Calculated properties

Crystal	Symmetry	Method	Result
La2Pd2Ge	C2/c, no. 15	r²SCAN	5d-projected electron count per La site in the occupied bands 2.1; centroid of the occupied La 5d PDOS (EF = 0) -2.51 eV; 4f-projected electron count per La site in the occupied bands 0.2; centroid of the occupied La 4f PDOS (EF = 0) -2.07 eV; 4d-projected electron count per Pd site in the occupied bands 9.2; centroid of the occupied Pd 4d PDOS (EF = 0) -3.50 eV
Rb3ClF2	Immm, no. 71	r2SCAN+rVV10	4p-projected electron count per Rb site in the occupied bands 6.0; mean energy of the filled rubidium 4p states measured from the valence band edge -7.87 eV; 3p-projected electron count per Cl site in the occupied bands 5.8; mean energy of the filled chlorine 3p states measured from the valence band edge -0.38 eV; 2p-projected electron count per F site in the occupied bands 5.9; mean energy of the filled fluorine 2p states measured from the valence band edge -0.62 eV
CsTlSnBr6	P312	r2SCAN+rVV10	5p-projected electron count per Cs site in the occupied bands 6.0; mean energy of the filled cesium 5p states measured from the valence band edge -7.02 eV; 6s-projected electron count per Tl site in the occupied bands 2.0; mean energy of the filled thallium 6s states measured from the valence band edge -3.10 eV; 6p-projected electron count per Tl site in the occupied bands 0.8; 5s-projected electron count per Sn site in the occupied bands 1.2
Mn2VO5	C2/c, no. 15	r2SCAN+U	3d-projected electron count per Mn site in the occupied bands 5.0; mean energy of the filled manganese 3d states measured from the valence band edge -3.28 eV; 3d-projected electron count per V site in the occupied bands 2.9; mean energy of the filled vanadium 3d states measured from the valence band edge -4.64 eV; 2p-projected electron count per O site in the occupied bands 5.0; mean energy of the filled oxygen 2p states measured from the valence band edge -3.79 eV
Ni3PdGa3Al	R3	r²SCAN	4p-projected electron count per Ga site in the occupied bands 2.3; centroid of the occupied Ga 4p PDOS (EF = 0) -4.13 eV; 3p-projected electron count per Al site in the occupied bands 2.2; centroid of the occupied Al 3p PDOS (EF = 0) -4.10 eV
Hf2ZnGe4	Cmcm, no. 63	r²SCAN	4p-projected electron count per Ge site in the occupied bands 2.9; centroid of the occupied Ge 4p PDOS (EF = 0) -4.07 eV
Sm3Ru2Ge2	Pbcm	r²SCAN	4p-projected electron count per Ge site in the occupied bands 2.9; centroid of the occupied Ge 4p PDOS (EF = 0) -2.68 eV
La2Co5Zn12	R-3m, no. 166	r²SCAN	3d-projected electron count per Zn site in the occupied bands 10; centroid of the occupied Zn 3d PDOS (EF = 0) -7.51 eV
NH4AsO2	P21/c	r2SCAN+rVV10	2p-projected electron count per N site in the occupied bands 4.3; mean energy of the filled nitrogen 2p states measured from the valence band edge -7.57 eV; 1s-projected electron count per H site in the occupied bands 0.5; mean energy of the filled hydrogen 1s states measured from the valence band edge -7.75 eV; 4s-projected electron count per As site in the occupied bands 1.3; mean energy of the filled arsenic 4s states measured from the valence band edge -6.99 eV
CaNb4O8	Cm	r²SCAN	4d-projected electron count per Nb site in the occupied bands 3.0; centroid of the occupied Nb 4d PDOS (EF = 0) -5.41 eV; 2p-projected electron count per O site in the occupied bands 4.9; centroid of the occupied O 2p PDOS (EF = 0) -6.09 eV
BaAu4As2	C2/m	r2SCAN+rVV10	4p-projected electron count per As site in the occupied bands 3.9; centroid of the occupied As 4p PDOS (EF = 0) -3.37 eV
La3Mg2Sn4	C2/m, no. 12	r²SCAN	5p-projected electron count per Sn site in the occupied bands 3.2; centroid of the occupied Sn 5p PDOS (EF = 0) -2.28 eV
Sr5P8	C2/m, no. 12	r2SCAN+rVV10	3p-projected electron count per P site in the occupied bands 4.1; mean energy of the filled phosphorus 3p states measured from the valence band edge -2.18 eV
SrLaAg2	P4/mmm, no. 123	r²SCAN	5d-projected electron count per La site in the occupied bands 2.5; centroid of the occupied La 5d PDOS (EF = 0) -1.71 eV; 4f-projected electron count per La site in the occupied bands 0.1; centroid of the occupied La 4f PDOS (EF = 0) -1.75 eV; 4d-projected electron count per Ag site in the occupied bands 9.8; centroid of the occupied Ag 4d PDOS (EF = 0) -5.00 eV
C14H13BrClN3O3	P-1, no. 2	r2SCAN+rVV10	2p-projected electron count per C site in the occupied bands 2.6; mean energy of the filled carbon 2p states measured from the valence band edge -5.28 eV; 1s-projected electron count per H site in the occupied bands 0.6; mean energy of the filled hydrogen 1s states measured from the valence band edge -6.08 eV; 2p-projected electron count per O site in the occupied bands 4.6; mean energy of the filled oxygen 2p states measured from the valence band edge -4.25 eV
Ba2Pt3ZnSi4	P-4m2	r²SCAN	3p-projected electron count per Si site in the occupied bands 3.2; centroid of the occupied Si 3p PDOS (EF = 0) -3.16 eV
C12H12N2O8U	P-1, no. 2	r2SCAN+rVV10	5f-projected electron count per U site in the occupied bands 2.6; mean energy of the filled uranium 5f states measured from the valence band edge -1.58 eV; 2p-projected electron count per C site in the occupied bands 2.6; mean energy of the filled carbon 2p states measured from the valence band edge -4.43 eV; 2p-projected electron count per O site in the occupied bands 4.6; mean energy of the filled oxygen 2p states measured from the valence band edge -2.65 eV
Ti8RhPd3	P4/mmm, no. 123	r²SCAN	3d-projected electron count per Ti site in the occupied bands 2.9; centroid of the occupied Ti 3d PDOS (EF = 0) -1.58 eV; 4d-projected electron count per Rh site in the occupied bands 8.3; centroid of the occupied Rh 4d PDOS (EF = 0) -3.42 eV; 4d-projected electron count per Pd site in the occupied bands 9.2; centroid of the occupied Pd 4d PDOS (EF = 0) -4.11 eV
C10H10Cl4I2N2O2U	C2/m	r2SCAN+rVV10	5f-projected electron count per U site in the occupied bands 2.7; mean energy of the filled uranium 5f states measured from the valence band edge -1.79 eV; 2p-projected electron count per C site in the occupied bands 2.7; mean energy of the filled carbon 2p states measured from the valence band edge -5.03 eV; 2p-projected electron count per O site in the occupied bands 4.4; mean energy of the filled oxygen 2p states measured from the valence band edge -2.68 eV
Cs3NaPt2(CN)8·3H2O	C2/c, no. 15	r2SCAN+rVV10	2p-projected electron count per O site in the occupied bands 5.0; mean energy of the filled oxygen 2p states measured from the valence band edge -4.16 eV; 2p-projected electron count per N site in the occupied bands 3.6; mean energy of the filled nitrogen 2p states measured from the valence band edge -3.13 eV; 1s-projected electron count per H site in the occupied bands 0.4; mean energy of the filled hydrogen 1s states measured from the valence band edge -7.49 eV
La6PdZn	I4/mmm, no. 139	r²SCAN	3d-projected electron count per Zn site in the occupied bands 9.9; centroid of the occupied Zn 3d PDOS (EF = 0) -7.26 eV
K3Tl3MnBr8	R-3m, no. 166	r2SCAN+U+rVV10	3p-projected electron count per K site in the occupied bands 6.0; mean energy of the filled potassium 3p states measured from the valence band edge -12.36 eV; 6s-projected electron count per Tl site in the occupied bands 2.0; mean energy of the filled thallium 6s states measured from the valence band edge -3.43 eV; 6p-projected electron count per Tl site in the occupied bands 0.8; 3d-projected electron count per Mn site in the occupied bands 5.2
RhCuZn2	P4/mmm, no. 123	r²SCAN	4d-projected electron count per Rh site in the occupied bands 8.8; centroid of the occupied Rh 4d PDOS (EF = 0) -2.52 eV; 3d-projected electron count per Cu site in the occupied bands 9.8; centroid of the occupied Cu 3d PDOS (EF = 0) -3.22 eV; 3d-projected electron count per Zn site in the occupied bands 10; centroid of the occupied Zn 3d PDOS (EF = 0) -7.56 eV
Sr2GeSi	P21/m, no. 11	r²SCAN	4s-projected electron count per Ge site in the occupied bands 1.6; centroid of the occupied Ge 4s PDOS (EF = 0) -8.64 eV; 4p-projected electron count per Ge site in the occupied bands 3.6; centroid of the occupied Ge 4p PDOS (EF = 0) -2.53 eV; 3p-projected electron count per Si site in the occupied bands 3.5; centroid of the occupied Si 3p PDOS (EF = 0) -2.42 eV
YMoGe3	P63/mmc, no. 194	r²SCAN	4d-projected electron count per Y site in the occupied bands 2.0; centroid of the occupied Y 4d PDOS (EF = 0) -3.65 eV; 4d-projected electron count per Mo site in the occupied bands 5.5; centroid of the occupied Mo 4d PDOS (EF = 0) -2.86 eV; 4s-projected electron count per Ge site in the occupied bands 1.3; centroid of the occupied Ge 4s PDOS (EF = 0) -9.48 eV
MgRh6GeAs3	P-6m2, no. 187	r²SCAN	4d-projected electron count per Rh site in the occupied bands 8.3; centroid of the occupied Rh 4d PDOS (EF = 0) -2.87 eV; 4s-projected electron count per Ge site in the occupied bands 1.4; centroid of the occupied Ge 4s PDOS (EF = 0) -9.80 eV; 4p-projected electron count per Ge site in the occupied bands 2.7; centroid of the occupied Ge 4p PDOS (EF = 0) -4.60 eV
Mn2CoZn	P4mm, no. 99	r²SCAN	3d-projected electron count per Mn site in the occupied bands 5.7; centroid of the occupied Mn 3d PDOS (EF = 0) -3.08 eV; 3d-projected electron count per Co site in the occupied bands 7.9; centroid of the occupied Co 3d PDOS (EF = 0) -1.99 eV; 3d-projected electron count per Zn site in the occupied bands 9.9; centroid of the occupied Zn 3d PDOS (EF = 0) -7.47 eV
MgCdO2	R-3m, no. 166	r²SCAN	4d-projected electron count per Cd site in the occupied bands 9.9; mean energy of the filled cadmium 4d states measured from the valence band edge -6.65 eV; 2p-projected electron count per O site in the occupied bands 5.4; mean energy of the filled oxygen 2p states measured from the valence band edge -1.91 eV
Ca3Ni7Pt2	R-3m, no. 166	r²SCAN	3d-projected electron count per Ni site in the occupied bands 8.9; centroid of the occupied Ni 3d PDOS (EF = 0) -1.69 eV; 5d-projected electron count per Pt site in the occupied bands 9.2; centroid of the occupied Pt 5d PDOS (EF = 0) -3.31 eV
Cu2HfGe	Cmcm	r²SCAN	4p-projected electron count per Ge site in the occupied bands 3.5; centroid of the occupied Ge 4p PDOS (EF = 0) -4.04 eV
C16H12O2S2	P21/c, no. 14	r2SCAN+rVV10	2p-projected electron count per C site in the occupied bands 2.7; mean energy of the filled carbon 2p states measured from the valence band edge -5.36 eV; 1s-projected electron count per H site in the occupied bands 0.7; mean energy of the filled hydrogen 1s states measured from the valence band edge -6.03 eV; 2p-projected electron count per O site in the occupied bands 4.1; mean energy of the filled oxygen 2p states measured from the valence band edge -4.93 eV
K2ZrAs2S6	P-3, no. 147	r2SCAN+rVV10	3p-projected electron count per S site in the occupied bands 4.7; mean energy of the filled sulfur 3p states measured from the valence band edge -2.00 eV